r²SCAN gives AlPd$_{6}$Ba$_{2}$As [R$\bar{3}$m] a sunlight absorbed by an opaque piece of 48 %, a daylight through a 10 nm film of 27 %, a width of hyperbolic range of 0.00 eV and a mean interband ε2 from 800 to 2500 nm of 29. r2SCAN+rVV10 predicts that SrBaSb$_{4}$ [Pm] has a sunlight absorbed by an opaque piece of 55 %, a daylight through a 10 nm film of 28 %, a width of hyperbolic range of 0.00 eV and a mean interband ε2 from 800 to 2500 nm of 13. r2SCAN+rVV10 predicts that Sr2Au2BiSb [P-6m2] has a sunlight absorbed by an opaque piece of 54 %, a daylight through a 10 nm film of 18 %, a width of hyperbolic range of 0.00 eV and a mean interband ε2 from 800 to 2500 nm of 8.9. r2SCAN+rVV10 predicts that ZnBaSb$_{2}$ [Pnma] has a sunlight absorbed by an opaque piece of 57 %, a daylight through a 10 nm film of 37 %, a width of hyperbolic range of 0.00 eV and a mean interband ε2 from 800 to 2500 nm of 15.